DFT results

Ru4IrNiAl6 (P4mm), neutral Al vacancy (site 5 of 6), 48-atom cell, from the pure elements by r²SCAN+SOC (remark: doubtful: it includes the strain energy of another functional's geometry) -> E_form 4.7 eV
AlHg₂KS₄ (I222) by HSE06 -> formation enthalpy -0.8 eV/atom
Ta2W2Se7Te (Pm), neutral Te-on-Ta antisite (next to 6 Se), 24-atom cell, from the pure elements by r²SCAN+rVV10 -> E_form 5.3 eV
Cd₅HgSeTe₅ (P3m1), neutral Te self-interstitial (Teᵢ), 36-atom cell, chemical potentials of the pure elements by HSE06 (remark: doubtful: it includes the strain energy of another functional's geometry) -> E_form 1.3 eV
C₂Ca₂Ni (P3̄m1), (010) slab, film thickness 6.6 Å by vdW-DF-C09 (remark: doubtful: it includes the strain energy of another functional's geometry) -> surface energy 1.1 J m-2
Ag₃Ti₂ (P4/nmm), (100) slab, film thickness 6.7 Å by r2SCAN -> surface energy 1.6 J m-2
ZrPt2Se4Te2 (Cm) by optB88-vdW (remark: doubtful: it includes the strain energy of another functional's geometry) -> formation enthalpy -0.6 eV/atom
VW (Pm3̄m), neutral W monovacancy (v_W), in the tungsten-rich limit, using a cell of 32 atoms by r2SCAN -> E_form 3.8 eV
NbAu4, (0001) film, about 12 Å thick ({111} on the underlying cubic axes), with Ag for the outermost Au by PBEsol -> mean nearest-neighbour (NN) spacing 2.874 angstrom, thickness between the outermost atoms 9.374 angstrom, substituent–host nearest-neighbor distance in the film 2.886 angstrom
Ga3Al5P6As2 (Pm), neutral P vacancy (site 1 of 6), 32-atom cell, from the pure elements by r2SCAN -> E_form 4.5 eV
In3GaP3Sb (Amm2), (010) surface, 20.9 Å film by r²SCAN+SOC (remark: doubtful: it includes the strain energy of another functional's geometry) -> surface energy 0.7 J m-2
CrCs₃F₆ (Fm3̄m) by r2SCAN -> average volume per atom 21 Å³/atom
Al₂O₄Zn spinel (Fd3̄m), Be atom occupying a Zn lattice site (BeZn), 1 out of 8 by SevenNet-l3i5 (machine-learned potential) -> substitution energy -1.8 eV
Cd₂HgS₆Zn₃ (P3m1), Sb atom occupying a S lattice site (SbS) (next to 1 Hg and 3 Zn), 1 out of 18 by r2SCAN -> lattice constant a 3.992 angstrom, unit cell dimension c 19.92 angstrom, average bond length at the dopant site (4 nearest neighbors) 2.612 angstrom, lattice volume change on a per-atom basis 2.071 %
BaZnO2 (Pna21), (010) surface, 11.0 Å film by PBEsol -> ionization potential 3.8 eV
Li2MnTeO6 (C2), (100) surface, 4.7 Å film by PBEsol -> maximum local spin moment 2.212 Bohr magnetons
AgBSe₂, Al atom occupying a B lattice site (AlB) in a sheet, 1 out of 8 by PBEsol -> substitution energy -1.5 eV
L1₂-ordered AgPt₃, Pb atom occupying an Ag lattice site (PbAg), 1 out of 8 by MGGAC -> average DOS within approximately ±0.4 eV of the Fermi level 0.788 states/eV per atom
RhSnZn (F4̄3m), neutral Zn self-interstitial (Znᵢ), simulation box of 24 atoms by SOGGA -> average DOS within approximately ±0.4 eV of the Fermi level 0.421 states/eV per atom
B₄Mg (Pnma), (001) slab, film thickness 14.8 Å by SCAN+rVV10 (remark: doubtful: it includes the strain energy of another functional's geometry) -> surface energy 2.6 J m-2
CoGaSe₈V₃ (R3m) by PBEsol (remark: doubtful: the average over energy may be far from the value at the Fermi level itself, and can even change the other way) -> average DOS within approximately ±0.4 eV of the Fermi level 0.561 states/eV per atom, electron spin polarization in an energy window around E_F -18.46 %
Ca2HfTaN4 (P2/m), O substituting for N (next to 3 Ca, 2 Hf and 1 Ta), 1 in 16 by HSE06 -> average DOS within approximately ±0.4 eV of the Fermi level 0.183 states/eV per atom
Nb4Al2CN (P-3m1), Sb substituting for Nb (next to 3 C), 25% Sb by WC -> average DOS within approximately ±0.4 eV of the Fermi level 0.499 states/eV per atom
B₆Co₄O₁₃ (I4̄3m) by PBEsol+U (remark: not the ground state) -> maximum local spin moment 2.703 Bohr magnetons